MgSnP [P4/nmm]; MACE-MPA-0 (machine-learned potential); bulk modulus: 57 GPa
CuAu-I Al0.5Ga0.5As; PBEsol; bulk modulus: 71 GPa
PbF2 [Fm-3m]; optB88-vdW; bulk modulus: 77 GPa [experimental value: bulk modulus 63 GPa (cubic, 296 K, adiabatic)]
BeCdSSe [P3m1]; PET-OMAD-S (machine-learned potential); bulk modulus: 62 GPa